Relaxed structures from a DFT study of the step Ru(dmbd)(CO)3 → Ru(dmbd)(CO)2* + CO (dmbd = 2,3-dimethylbutadiene) on β-Si3N4(0001) with 6.0 NH2 and 6.0 NH per nm²

They can include metastable forms, forms that only their symmetry keeps from distorting, and reference structures, such as a clean host or a free molecule. Many lattices were held, and may come from another functional. Learned potentials proposed many of the starting structures, and made any amorphous part.

A slab (8 C, 55 H, 69 N, 2 O, 1 Ru and 45 Si atoms), relaxed in r2SCAN+rVV10 with the first 60 atoms held:
180
Lattice="13.1581 0 0 -6.5791 11.3953 0 0 0 24" pbc="T T F"
H 10.907 0.976 4.75
H 6.859 1.361 4.75
H 1.971 1.461 4.75
H 4.328 4.775 4.75
H 0.28 5.159 4.75
H 8.55 5.26 4.75
H -2.251 8.573 4.75
H 6.859 8.958 4.75
H 1.971 9.058 4.75
H 4.546 1.866 5.11
H -0.657 2.727 5.11
H 9.269 3.005 5.109
H -2.033 5.664 5.11
H 5.922 6.525 5.11
H 2.689 6.803 5.109
H 4.546 9.463 5.11
H -0.657 10.323 5.11
H -3.89 10.602 5.109
N 8.772 0 5.947
Si 10.487 0.212 5.947
Si 7.731 1.379 5.947
Si 1.52 2.207 5.947
N -0.203 2.392 5.947
N 4.609 2.426 5.947
N 8.752 2.779 5.947
N 2.193 3.798 5.947
Si 3.908 4.011 5.947
Si 1.152 5.177 5.947
Si 8.099 6.006 5.947
N -1.97 6.225 5.947
N 6.376 6.191 5.947
N 2.173 6.577 5.947
N -4.386 7.597 5.947
Si -2.672 7.809 5.947
Si 7.731 8.975 5.947
Si 1.52 9.804 5.947
N -0.203 9.989 5.947
N 4.609 10.023 5.947
N -4.406 10.375 5.947
N 4.386 0 7.399
N 10.985 1.02 7.399
N 1.97 1.372 7.399
N 6.783 1.406 7.399
Si 5.059 1.591 7.399
Si -1.152 2.42 7.399
Si 9.251 3.586 7.399
N -2.193 3.799 7.399
N 4.406 4.818 7.399
N 0.203 5.205 7.399
N 8.549 5.171 7.399
Si -1.52 5.389 7.399
Si 5.427 6.218 7.399
Si 2.672 7.384 7.399
N 4.386 7.597 7.399
N -2.173 8.617 7.399
N 1.97 8.969 7.399
N 6.782 9.003 7.399
Si 5.059 9.188 7.399
Si -1.152 10.017 7.399
Si -3.908 11.183 7.399
N -0.218 2.39 8.841
N 4.618 2.412 8.843
N 8.761 2.793 8.842
Si 3.913 3.995 8.849
N -1.961 6.211 8.843
N 6.361 6.191 8.843
N 2.178 6.597 8.848
N -0.219 9.982 8.848
N 4.611 10.008 8.848
N -4.4 10.388 8.844
Si 10.49 0.204 8.851
Si 7.74 1.391 8.851
Si 1.506 2.208 8.851
N 2.192 3.8 8.88
Si 1.16 5.191 8.85
Si 8.086 6.007 8.85
N -4.385 7.596 8.878
Si -2.664 7.796 8.852
Si 7.739 8.985 8.851
Si 1.506 9.805 8.855
N 2.191 11.394 8.877
N 10.978 1.008 10.3
N 1.958 1.377 10.301
N 6.8 1.421 10.302
Si 5.081 1.582 10.302
Si -1.163 2.404 10.302
Si 9.251 3.602 10.301
N 4.409 4.801 10.3
N 0.218 5.227 10.303
N 8.53 5.174 10.302
Si -1.503 5.385 10.303
Si 5.414 6.204 10.3
Si 2.663 7.404 10.312
N -2.17 8.594 10.308
N 1.951 8.981 10.324
N 6.794 9.005 10.306
Si 5.074 9.18 10.302
Si -1.166 9.999 10.309
Si -3.909 11.201 10.302
N -2.188 3.799 10.393
N 4.383 7.593 10.401
N -2.191 11.391 10.394
N -0.145 2.421 11.673
N 4.563 2.447 11.676
N 8.758 2.733 11.682
N -2.024 6.246 11.684
N 6.421 6.216 11.681
N 2.176 6.525 11.704
N -0.168 10.013 11.699
N 4.57 10.063 11.674
N -4.406 10.326 11.685
Si 10.484 0.239 11.779
Si 7.721 1.379 11.774
Si 1.546 2.208 11.767
Si 3.905 4.015 11.76
Si 1.143 5.152 11.765
Si 8.116 6.001 11.767
Si -2.685 7.82 11.774
Si 7.732 8.961 11.762
Si 1.52 9.844 11.774
N 8.778 0.014 11.929
N 2.201 3.801 11.929
N 8.764 7.592 11.928
H 2.964 6.425 12.348
H 4.164 1.815 12.371
H 9.51 2.695 12.37
H -0.485 3.102 12.354
H -2.458 5.61 12.356
H 6.045 6.844 12.388
H -3.643 10.271 12.363
H -0.525 10.672 12.392
H 4.739 9.545 12.527
N 0.12 5.057 13.147
H 1.545 8.003 13.143
N 10.966 1.111 13.165
N 6.723 1.321 13.159
N 2.115 1.387 13.169
N 4.367 4.912 13.165
N 8.673 5.175 13.174
N -2.263 8.718 13.173
N 6.746 8.955 13.205
H 1.858 0.424 13.322
H 11.932 1.378 13.278
H 6.048 2.049 13.336
H 8.374 4.223 13.331
H 5.359 5.061 13.294
H -0.597 5.757 13.27
N 1.87 8.963 13.281
H -1.294 8.923 13.374
H 2.876 8.87 13.405
H 6.417 9.867 13.503
H 7.128 0.941 14.002
H 10.476 0.988 14.038
H 2.129 1.917 14.029
H 3.942 4.571 14.018
H 0.552 4.788 14.02
H 8.684 5.714 14.028
H -2.766 8.496 14.02
H 7.23 8.522 13.983
H 2.347 6.287 14.562
H 0.139 6.944 14.949
H 3.725 7.164 15.231
C -0.504 10.423 15.242
Ru 1.183 9.62 15.378
O -1.548 10.891 15.424
C 2.771 6.694 15.481
C 2.173 11.192 15.508
O 9.327 0.773 15.774
C 0.404 7.596 15.775
H 2.99 5.847 16.144
C 1.795 7.62 16.142
H -0.361 7.673 16.541
H 4.352 8.497 16.763
C 2.203 8.62 17.059
C 3.62 8.796 17.515
C 1.144 9.503 17.508
H 3.808 9.838 17.783
H 0.212 9.073 17.866
H 1.46 10.367 18.088
H 3.801 8.192 18.413

A slab (8 C, 55 H, 69 N, 2 O, 1 Ru and 45 Si atoms), relaxed in rev-vdW-DF2 with the first 60 atoms held:
180
Lattice="13.1581 0 0 -6.5791 11.3953 0 0 0 24" pbc="T T F"
H 10.907 0.976 4.75
H 6.859 1.361 4.75
H 1.971 1.461 4.75
H 4.328 4.775 4.75
H 0.28 5.159 4.75
H 8.55 5.26 4.75
H -2.251 8.573 4.75
H 6.859 8.958 4.75
H 1.971 9.058 4.75
H 4.546 1.866 5.11
H -0.657 2.727 5.11
H 9.269 3.005 5.109
H -2.033 5.664 5.11
H 5.922 6.525 5.11
H 2.689 6.803 5.109
H 4.546 9.463 5.11
H -0.657 10.323 5.11
H -3.89 10.602 5.109
N 8.772 0 5.947
Si 10.487 0.212 5.947
Si 7.731 1.379 5.947
Si 1.52 2.207 5.947
N -0.203 2.392 5.947
N 4.609 2.426 5.947
N 8.752 2.779 5.947
N 2.193 3.798 5.947
Si 3.908 4.011 5.947
Si 1.152 5.177 5.947
Si 8.099 6.006 5.947
N -1.97 6.225 5.947
N 6.376 6.191 5.947
N 2.173 6.577 5.947
N -4.386 7.597 5.947
Si -2.672 7.809 5.947
Si 7.731 8.975 5.947
Si 1.52 9.804 5.947
N -0.203 9.989 5.947
N 4.609 10.023 5.947
N -4.406 10.375 5.947
N 4.386 0 7.399
N 10.985 1.02 7.399
N 1.97 1.372 7.399
N 6.783 1.406 7.399
Si 5.059 1.591 7.399
Si -1.152 2.42 7.399
Si 9.251 3.586 7.399
N -2.193 3.799 7.399
N 4.406 4.818 7.399
N 0.203 5.205 7.399
N 8.549 5.171 7.399
Si -1.52 5.389 7.399
Si 5.427 6.218 7.399
Si 2.672 7.384 7.399
N 4.386 7.597 7.399
N -2.173 8.617 7.399
N 1.97 8.969 7.399
N 6.782 9.003 7.399
Si 5.059 9.188 7.399
Si -1.152 10.017 7.399
Si -3.908 11.183 7.399
Si 10.492 0.211 8.867
Si 7.733 1.39 8.867
Si 1.51 2.203 8.867
N -0.218 2.391 8.854
N 4.616 2.411 8.855
N 8.763 2.791 8.854
N 2.192 3.801 8.897
Si 3.916 4.002 8.864
Si 1.153 5.191 8.867
Si 8.091 6.001 8.866
N -1.963 6.211 8.855
N 6.362 6.193 8.855
N 2.18 6.597 8.862
N -4.385 7.596 8.897
Si -2.661 7.803 8.868
Si 7.732 8.984 8.867
Si 1.51 9.799 8.872
N -0.219 9.983 8.86
N 4.609 10.008 8.86
N -4.399 10.387 8.856
N 2.191 11.394 8.895
N 10.982 1.006 10.33
N 1.955 1.374 10.331
N 6.799 1.428 10.331
Si 5.075 1.588 10.328
Si -1.154 2.406 10.328
Si 9.249 3.593 10.328
N 4.414 4.799 10.329
N 0.217 5.234 10.334
N 8.525 5.171 10.333
Si -1.51 5.392 10.33
Si 5.423 6.206 10.324
Si 2.659 7.396 10.34
N -2.165 8.593 10.337
N 6.792 9.009 10.335
Si 5.066 9.185 10.326
Si -1.156 10.001 10.336
Si -3.911 11.192 10.328
N -2.188 3.799 10.416
N 4.383 7.592 10.424
N 1.945 8.978 10.355
N -2.19 11.391 10.416
N -0.149 2.426 11.72
N 4.561 2.44 11.722
N 8.763 2.737 11.731
N -2.025 6.24 11.733
N 6.416 6.22 11.728
N -0.172 10.018 11.747
N 4.564 10.055 11.719
N -4.401 10.33 11.733
Si 10.489 0.245 11.825
Si 7.712 1.383 11.819
Si 1.55 2.201 11.811
Si 3.912 4.021 11.803
Si 1.136 5.155 11.81
Si 8.117 5.994 11.812
N 2.179 6.531 11.756
Si -2.68 7.826 11.818
Si 7.724 8.964 11.805
Si 1.524 9.837 11.823
N 8.778 0.017 11.978
N 2.202 3.803 11.978
N 8.763 7.592 11.977
H 4.134 1.799 12.409
H 9.539 2.676 12.408
H -0.483 3.135 12.392
H -2.483 5.596 12.397
H 2.985 6.414 12.393
H 6.038 6.873 12.426
H -3.616 10.252 12.401
H -0.523 10.711 12.427
H 4.751 9.525 12.573
N 10.971 1.132 13.216
N 6.702 1.307 13.209
N 2.136 1.38 13.222
N 4.37 4.93 13.217
N 0.103 5.043 13.2
N 8.691 5.167 13.228
H 1.564 7.983 13.203
N -2.268 8.743 13.223
H 11.943 1.413 13.319
H 5.372 5.087 13.342
H -0.624 5.747 13.325
N 1.875 8.957 13.349
N 6.729 8.955 13.261
H 1.888 0.404 13.371
H 6.015 2.036 13.386
H 8.401 4.201 13.382
H -1.292 8.964 13.422
H 2.893 8.88 13.472
H 6.417 9.879 13.574
H 7.219 8.504 14.038
H 7.122 0.932 14.059
H 10.487 0.994 14.101
H 2.132 1.917 14.089
H 3.949 4.572 14.076
H 0.549 4.778 14.078
H 8.687 5.712 14.09
H -2.769 8.499 14.077
H 2.354 6.261 14.662
H 0.128 6.935 15.043
H 3.741 7.149 15.334
C -0.508 10.419 15.334
Ru 1.19 9.615 15.455
O -1.557 10.888 15.542
C 2.777 6.679 15.586
C 2.186 11.193 15.576
O 9.348 0.779 15.844
C 0.402 7.593 15.873
C 1.8 7.616 16.237
H 2.994 5.831 16.263
H -0.368 7.676 16.646
H 4.371 8.52 16.842
C 2.211 8.63 17.148
C 3.633 8.808 17.605
C 1.147 9.516 17.594
H 3.819 9.855 17.888
H 0.207 9.086 17.958
H 1.46 10.394 18.169
H 3.821 8.187 18.501

A slab (8 C, 55 H, 69 N, 2 O, 1 Ru and 45 Si atoms), relaxed in PBEsol with the first 60 atoms held:
180
Lattice="13.1581 0 0 -6.5791 11.3953 0 0 0 24" pbc="T T F"
H 10.907 0.976 4.75
H 6.859 1.361 4.75
H 1.971 1.461 4.75
H 4.328 4.775 4.75
H 0.28 5.159 4.75
H 8.55 5.26 4.75
H -2.251 8.573 4.75
H 6.859 8.958 4.75
H 1.971 9.058 4.75
H 4.546 1.866 5.11
H -0.657 2.727 5.11
H 9.269 3.005 5.109
H -2.033 5.664 5.11
H 5.922 6.525 5.11
H 2.689 6.803 5.109
H 4.546 9.463 5.11
H -0.657 10.323 5.11
H -3.89 10.602 5.109
N 8.772 0 5.947
Si 10.487 0.212 5.947
Si 7.731 1.379 5.947
Si 1.52 2.207 5.947
N -0.203 2.392 5.947
N 4.609 2.426 5.947
N 8.752 2.779 5.947
N 2.193 3.798 5.947
Si 3.908 4.011 5.947
Si 1.152 5.177 5.947
Si 8.099 6.006 5.947
N -1.97 6.225 5.947
N 6.376 6.191 5.947
N 2.173 6.577 5.947
N -4.386 7.597 5.947
Si -2.672 7.809 5.947
Si 7.731 8.975 5.947
Si 1.52 9.804 5.947
N -0.203 9.989 5.947
N 4.609 10.023 5.947
N -4.406 10.375 5.947
N 4.386 0 7.399
N 10.985 1.02 7.399
N 1.97 1.372 7.399
N 6.783 1.406 7.399
Si 5.059 1.591 7.399
Si -1.152 2.42 7.399
Si 9.251 3.586 7.399
N -2.193 3.799 7.399
N 4.406 4.818 7.399
N 0.203 5.205 7.399
N 8.549 5.171 7.399
Si -1.52 5.389 7.399
Si 5.427 6.218 7.399
Si 2.672 7.384 7.399
N 4.386 7.597 7.399
N -2.173 8.617 7.399
N 1.97 8.969 7.399
N 6.782 9.003 7.399
Si 5.059 9.188 7.399
Si -1.152 10.017 7.399
Si -3.908 11.183 7.399
N -0.216 2.395 8.849
N 4.613 2.412 8.85
N 8.763 2.788 8.848
N -1.967 6.211 8.85
N 6.365 6.195 8.848
N 8.77 -0.001 8.893
Si 10.49 0.213 8.861
Si 7.733 1.389 8.86
Si 1.51 2.205 8.86
N 2.191 3.801 8.897
Si 3.914 4.002 8.858
Si 1.152 5.191 8.861
Si 8.092 6 8.86
N 2.18 6.593 8.856
N -4.384 7.595 8.897
Si -2.662 7.803 8.861
Si 7.734 8.981 8.86
Si 1.512 9.799 8.867
N -0.216 9.985 8.853
N 4.605 10.01 8.854
N -4.398 10.383 8.85
N 10.989 1.009 10.317
N 1.952 1.367 10.317
N 6.794 1.434 10.317
Si 5.07 1.59 10.322
Si -1.153 2.412 10.32
Si 9.249 3.585 10.321
N 4.423 4.801 10.315
N 0.21 5.241 10.321
N 8.519 5.16 10.321
Si -1.517 5.393 10.322
Si 5.425 6.211 10.312
Si 2.664 7.392 10.33
N -2.158 8.596 10.323
N 1.948 8.97 10.342
N 6.789 9.012 10.321
Si 5.061 9.185 10.315
Si -1.151 10.007 10.326
Si -3.906 11.189 10.317
N -2.191 3.799 10.409
N 4.385 7.591 10.41
N -2.188 11.392 10.407
N -0.147 2.446 11.712
N 4.545 2.438 11.716
N 8.777 2.717 11.723
N -2.046 6.237 11.723
N 6.419 6.244 11.717
N 2.19 6.527 11.746
N -0.164 10.031 11.733
N 4.56 10.05 11.707
N -4.384 10.32 11.72
Si 10.489 0.241 11.802
Si 7.715 1.367 11.795
Si 1.551 2.208 11.786
Si 3.905 4.025 11.781
Si 1.138 5.158 11.789
Si 8.121 6 11.789
Si -2.685 7.83 11.794
Si 7.728 8.966 11.78
Si 1.53 9.831 11.806
N 8.783 0.009 11.957
N 2.199 3.806 11.963
N 8.761 7.595 11.967
H -0.436 3.22 12.343
H -3.568 10.168 12.35
H 4.032 1.804 12.361
H 9.591 2.578 12.352
H -2.577 5.601 12.351
H 3.016 6.358 12.354
H 6.074 6.965 12.368
H -0.467 10.791 12.376
H 4.846 9.554 12.557
N 0.076 5.046 13.147
H 1.635 7.956 13.142
H 1.974 0.352 13.205
N 10.97 1.16 13.163
N 6.679 1.267 13.155
N 2.162 1.357 13.158
H 11.929 1.512 13.186
H 8.491 4.142 13.211
N 4.368 4.971 13.158
N 8.716 5.141 13.164
H 5.366 5.204 13.196
H -0.695 5.721 13.182
N -2.268 8.784 13.165
N 6.722 8.969 13.223
H 5.934 1.954 13.268
N 1.903 8.944 13.316
H -1.292 9.067 13.287
H 2.928 8.907 13.408
H 6.457 9.906 13.543
H 7.075 0.919 14.029
H 4.028 4.609 14.05
H 7.2 8.497 13.996
H 10.538 1.011 14.076
H 2.099 1.821 14.064
H 0.492 4.855 14.058
H 8.655 5.609 14.067
H -2.697 8.524 14.053
H 2.427 6.265 14.617
H 0.166 6.917 14.98
C -0.446 10.366 15.289
H 3.798 7.062 15.429
Ru 1.237 9.571 15.401
O -1.494 10.828 15.512
C 2.235 11.133 15.504
C 2.796 6.63 15.59
O 9.409 0.719 15.745
C 0.434 7.576 15.815
H 2.918 5.747 16.246
C 1.823 7.587 16.2
H -0.346 7.669 16.58
H 4.382 8.432 16.884
C 2.221 8.605 17.111
C 1.152 9.494 17.523
C 3.624 8.776 17.606
H 3.825 9.833 17.842
H 0.202 9.065 17.87
H 1.454 10.378 18.099
H 3.769 8.2 18.539
